First-principles data

Formula  Space group  System  Theory  Result
NbTaScYO8  P2  uniaxial [100] strain of +2%  r2SCAN  lattice constant a 5.085 Å; lattice constant b 5.582 Å; lattice constant c 5.150 Å; density 6.098 g/cm³; mean distance to the nearest neighbour 1.963 Å; shortest distance from Y to its first shell of neighbours 2.210 Å
Bi2OSe2  P4/nmm  at p = 2 GPa  rev-vdW-DF2  lattice constant a 4.039 Å; lattice constant c 14.41 Å; density 8.361 g/cm³; mean distance to the nearest neighbour 2.587 Å; mean distance from the Se site to its first shell of neighbours 2.849 Å